DFT results

Within DFT-LDA, In incorporated on the Ga sublattice (In<sub>Ga</sub>) in Al3 Ga1 Sb4 (R3m, rhombohedral) (substituted fraction x = 1/4) (remark: doubtful: it includes the strain energy of another functional's geometry) is found to have a substitutional energy of 0.2 eV.
niobium hemicarbide (P-3m1, trigonal) was studied in GGA-PBE, where its cell parameter a equals 3.135 Å, its cell length c equals 4.987 Å, its crystal density equals 7.739 g/cm3, its mean nearest-neighbour distance equals 2.197 Å and its min. internuclear distance equals 2.197 Å. Experiment gives it a = 3.122, c = 4.964 Å (Mo2C type) and a density of 7.85 g/cm³ (Mo2C type, x-ray).
Within PBE+D3(BJ), TaTe2 (P63mc) is found to have a DOS within ~0.4 eV of E<sub>F</sub> of 0.688 states/eV per atom.
Within r²SCAN, Mn incorporated on the Ni sublattice (Mn<sub>Ni</sub>) in fluorite-type nickel disilicide (substituted fraction x = 1/8) is found to have a DOS within ~0.4 eV of E<sub>F</sub> of 0.206 states/eV per atom.